monoclinic HfO2 (space group P21/c), N on O's site next to interstitial H, on the O site with 4 Hf neighbours at a mean 2.20 Å, net spin 1 μB at charge -1 and 0 μB at charge -2, in a metastable form at charge -1 | HISS (remark: one charge is never the lowest (negative U); the pair isn't bound at some charges; such values missed their lab check) | vertical emission energy if radiative (electron capture at charge -1): 0.99 eV | vertical photoionization energy (electron release from charge -2): 5.01 eV